At the HSE06 at r2SCAN's lattice level, C on As's site next to Te on As's site in zinc-blende GaAs (space group F-43m) (charge 0, Cs symmetry) shows an average C–Ga bond length (4 bonds of the defect C, 64-site supercell, single k-point) of 2.044 Å.